{"compound": "the aqueous cleavage of the Ge-O bond of Ge(OH)2F-OSiH3 (a cluster model of SiGe's oxide) by H3PO4", "system": "3 further explicit waters, etchant at 1 mol/L, associative path", "method": "ωB97M-V/SMD//B3LYP-D4", "remark": "this method missed its lab check", "relative free energy ΔG of the adduct IM1 at 25 °C (separated reactants taken as zero) [kJ mol⁻¹]": -7.4}
{"compound": "Ge-Cl cleavage by H3PO4(aq) in Ge(OH)3-Cl", "system": "3 further explicit waters, etchant at 1 mol/L, associative path", "method": "PBE0-D3(BJ)/SMD//B3LYP-D4", "remark": "this method missed its lab check", "relative free energy ΔG of the adduct IM1 at 25 °C (separated reactants taken as zero) [kJ mol⁻¹]": -1.6}
{"compound": "aqueous Si-N acid hydrolysis of Si(NH2)3-NH2 (SiN cluster model) with H3O⁺", "system": "4 further explicit waters, etchant at 1 mol/L, associative path", "method": "PBE0-D3(BJ)/SMD//B3LYP-D4", "remark": "this method missed its lab check; a structure keeps a stray imaginary mode", "relative free energy ΔG of the adduct IM1 at 25 °C (separated reactants taken as zero) [kJ mol⁻¹]": -34.0}
{"compound": "aqueous cleavage of the Si-As bond of SiF3-AsH2 (a cluster model of arsenic-doped silicon) by F⁻", "system": "3 further explicit waters, etchant at 1 mol/L, associative path", "method": "LC-ωPBE-D3(BJ)/SMD//B3LYP-D4", "remark": "this method missed its lab check", "relative free energy ΔG of the adduct IM1 at 25 °C (separated reactants taken as zero) [kJ mol⁻¹]": -16.3, "free energy of the second transition state (formation of the Si–O bond) relative to the isolated reactants at 25 °C [kJ mol⁻¹]": 7.7, "ΔG(separated reactants → adduct Int2) at 25 °C [kJ mol⁻¹]": -2.5, "ΔG of TS3 vs. separated reactants (Si-As bond breaking, 2 H transfers, 25 °C) [kJ mol⁻¹]": 39.2, "relative Gibbs energy of the post-reaction complex (25 °C, separated reactants as zero) [kJ mol⁻¹]": -92.9}
{"compound": "the aqueous cleavage of the Si-N bond of Si(NHSiH3)F2-NHSiH3 (a cluster model of silicon nitride) by water (helped by H3PO4)", "system": "3 further explicit waters, etchant at 1 mol/L, associative path", "method": "LC-ωPBE-D3(BJ)/SMD//B3LYP-D4", "remark": "this method missed its lab check", "relative free energy ΔG of the adduct IM1 at 25 °C (separated reactants taken as zero) [kJ mol⁻¹]": 19.2}
{"compound": "cleavage of the Si–O bond by H3PO4 in water for the SiF3-OSiH3 cluster model of SiO2", "system": "3 further explicit waters, etchant at 1 mol/L, associative path", "method": "r2SCAN-D4/SMD//B3LYP-D4", "remark": "this method missed its lab check", "relative free energy ΔG of the adduct IM1 at 25 °C (separated reactants taken as zero) [kJ mol⁻¹]": 4.2}